zinc-blende Si0.5Ge0.5 was studied in DFT (r2SCAN), where its Voigt–Reuss–Hill shear modulus equals 63.42 GPa, its Hill-averaged Young's modulus equals 152.0 GPa, its structural energy difference relative to the P3m1 form equals -5.33 meV/atom, its ν_VRH equals 0.198 and its calculated Vickers hardness (empirical relation) equals 9.577 GPa. Within DFT (PBE), galena (PbS) is found to have a lattice parameter along the a axis of 6.009 Å, a crystallographic density Dx of 7.324 g cm⁻³ and an average nearest-neighbor distance ⟨dNN⟩ of 3.005 Å. Experiment gives it a = 5.936 Å (galena) and a density of 7.5 g/cm³ (300 K). Al4P3As (Amm2) was studied in DFT (PBEsol), where its effective mass of electrons equals 0.30 m0. Within DFT (PBE), GaAl2BN4 (Pm) (remark: without LO-TO splitting) is found to have an ω_max(Γ) of 906 1/cm. Within SevenNet-l3i5+D3(BJ) (machine-learned potential), ordered GaSe0.75S0.25 (#156) (biaxial ε∥ = -1.2%, (0001) plane) is found to have an E_strained − E_unstrained of 2.640 meV/atom and a mean biaxial stress (tension positive) of -1.518 GPa. Within DFT (PBEsol), AlGaInSb3 (#44) (-0.5% axial strain in the [001] direction) is found to have a largest Ga–ligand distance in the first coordination shell of 2.673 Å and a ⟨ε⊥⟩ of 0.169 %. Within GFN1-xTB (tight binding), ordered Sn0.25Ge0.375Si0.375 (#8) (+2% axial strain in the [100] direction) is found to have a V/N of 25 A^3/atom. Within DFT (PBEsol), TaSi4C5 (R3m) is found to have a crystallographic density Dx of 5.300 g cm⁻³, an average nearest-neighbor distance ⟨dNN⟩ of 1.912 Å, a lattice parameter along the a axis of 3.122 Å, a c-axis lattice parameter of 39.36 Å and a mean distance d_avg of the 4 nearest atoms from the Ta site of 2.063 Å. HgAg2 (#191) was studied in PBE+D3(BJ), where its V/N equals 19 A^3/atom. Within DFT (r2SCAN), cubic MoC (Fm-3m) is found to have a V/N of 10 A^3/atom. Within r²SCAN+rVV10, Sr2BiNbO6 (P4/mmm) is found to have an electronic density of states near the Fermi level (within about 0.2 eV) of 0.131 states/eV per atom. Within DFT (PBE), Mg2CdZn2O5 (R3m) is found to have a lattice parameter along the a axis of 3.323 Å, a c-axis lattice parameter of 41.25 Å, a crystallographic density Dx of 4.694 g cm⁻³ and an average nearest-neighbor distance ⟨dNN⟩ of 2.008 Å.